RuCuAl2 [Cmme, #67], [100] axis strained uniaxially by -1.2%; vdW-DF-C09; density of states within about 0.2 eV of the Fermi energy: 0.460 states/eV per atom; ΔE vs. the undeformed cell: 1.873 meV per atom; uniaxial stress σ (positive in tension): -4.158 GPa
TiC [P6_3mc, #186]; DFT (LDA); density of states within about 0.2 eV of the Fermi energy: 0.125 states/eV per atom